First-principles data

ZnBe3Te2S2 [Cmm2, no. 35] by B1WC → mixing energy relative to Be3ZnTe4 and Be3ZnS4 in the P-43m structure 90.75 meV atom⁻¹
ZnBe3Te3S [R3m, no. 160] by B1WC → mixing energy relative to Be3ZnTe4 and Be3ZnS4 in the P-43m structure 61.03 meV atom⁻¹